Task: estimate the HSE06+D3 result for HCl (No. 62) (under 3 GPa).
Answer: effective mass of electrons 0.80 mₑ

Task: estimate the DFT-PBEsol result for TaWAl10 (No. 149).
Answer: theoretical VBM–CBM gap 0.0 eV

Task: estimate the DFT (r2SCAN) result for Ag2CuIn4 (No. 12) (under 3 GPa).
Answer: electronic DOS in a window of about ±0.2 eV centered on the Fermi energy 0.341 states/eV per atom

Q: What does DFT (LDA) give for SnZrGe2O8 (No. 111)?
A: The theoretical VBM–CBM gap is 1.1 eV.

Task: estimate the hybrid DFT (HSE06) result for In2CdTe2 (No. 11).
Answer: theoretical VBM–CBM gap 0.0 eV

Task: estimate the MACE-MPA-0 (machine-learned potential) result for Ti2Co8NiGa (No. 156).
Answer: isotropic shear modulus μ (Hill approximation) 59.45 GPa, isotropic Young's modulus in the Voigt–Reuss–Hill (VRH) scheme 161.0 GPa, elastic stiffness coefficient c11 282.4 GPa, elastic stiffness coefficient c12 149.7 GPa, elastic stiffness coefficient c13 127.8 GPa and elastic stiffness coefficient c33 279.1 GPa

Task: estimate the rSCAN result for LaFeN2 (P3121).
Answer: net magnetization 0.7 μB/atom

Task: estimate the DFT (LDA) result for Al7P6Sb (No. 8) (uniaxial strain ∥ [010]: -0.75%).
Answer: theoretical VBM–CBM gap 0.5 eV